SnPbAl4O8 (Pm, #6) was studied in DFT-PBEsol, where its mean distance from Pb to its 3 nearest neighbours equals 2.422 Å and its mean distance from Sn to its 3 nearest neighbours equals 2.188 Å.